CrIr3 (Pmmn), (100) surface, 8.5 Å film
functional: DFT-r2SCAN
net moment: 0.41 μB per atom

(100)-oriented Y$_{2}$ZrCo$_{2}$ surface (Immm), 7.5 Å film
functional: DFT-r2SCAN
work function: 3.18 eV

MgAl$_{2}$SnO$_{6}$ (R3)
functional: MACE-MPA-0 (machine-learned potential)
elastic constant C44: 83.68 GPa
highest zone-centre vibration of the computed cell: 674.3 cm⁻¹
Poisson's ratio (Hill average): 0.273
longitudinal speed of sound in a polycrystal: 7.939 km/s
transverse speed of sound in a polycrystal: 4.433 km/s
elastic Debye temperature: 680.3 K

Li$_{8}$Rh$_{4}$AlGa$_{3}$ (P$\bar{4}$3m)
functional: SCAN
density of states within about 0.4 eV of the Fermi level: 0.301 states/eV per atom

In$_{4}$Ga$_{2}$Te$_{3}$Se$_{3}$ (Cm), Sb substituting for Te (Sb$_{\mathrm{Te}}$) (next to 2 Ga and 1 In), 1 in 9
functional: rVV10
substitution energy: 1.07 eV

TaB (Cmcm), Nb substituting for Ta, 25% Nb
functional: DFT-r2SCAN
density of states within about 0.4 eV of the Fermi level: 0.212 states/eV per atom

(010)-oriented ordered Mg$_{0.2}$Hg$_{0.8}$Te surface (R3m), 6.9 Å film
functional: DFT-r2SCAN
remark: doubtful: the cell's symmetry or starting geometry may have kept it from a lower structure
electron affinity: 3.96 eV

Sr2ZnSb2 (Cmc21)
functional: DFT-r2SCAN
lattice constant a: 4.653 Å
lattice constant b: 17.50 Å
lattice constant c: 7.946 Å
density: 4.969 g/cm³
mean distance to the nearest neighbour: 2.990 Å
shortest distance between two atoms: 2.750 Å

HgWO4 (C2/c), S substituting for O (4-fold site), 1 in 16
functional: DFT-r2SCAN
lattice constant a: 11.63 Å
lattice constant b: 6.211 Å
lattice constant c: 5.250 Å
mean distance from the doped site to its 4 nearest neighbours: 2.477 Å
change in volume per atom: 6.360 %

Ti2Sn3Se10 (P-1), Bi substituting for Se (site 2 of 5), 1 in 20
functional: rVV10
substitution energy: 0.15 eV

(001)-oriented Sr$_{3}$MgIn surface (Cmcm), 11.5 Å film
functional: DFT (LDA)
remark: doubtful: it includes the strain energy of another functional's geometry
surface energy: 0.68 J/m²

RhPtNi$_{2}$ (P4mm)
functional: mBEEF
remark: doubtful: it includes the strain energy of another functional's geometry
energy of formation: -0.02 eV per atom